Compound & Case & Method & Remark & E_FS relative to neutral DB + H2O(g) [eV] \\
\hline
a Si dangling bond (backed by two O and one Ge) near the interface of SiO2 on Ge(001) & 1.1 Å into the amorphous SiO2 from interface 2, total charge 0, reaction: Si• + H2O → Si-OH + H & r2SCAN & one path at one site in one model; the released atom ends up bonded, not free; not checked against measurements & -0.82 \\
threefold-coordinated Si atom with one dangling bond and three C neighbours, near the interface between Al2O3 and 4H-SiC(0001) & 0.8 Å into the 4H-SiC from interface 1, the Si face, (0001), of 4H-SiC against Al2O3, total charge 0, reaction: Si• + H2O → Si-OH + H & RPBE & one path at one site in one model; an end point may not be fully relaxed; the path dips below its end; not checked against measurements & 0.29 \\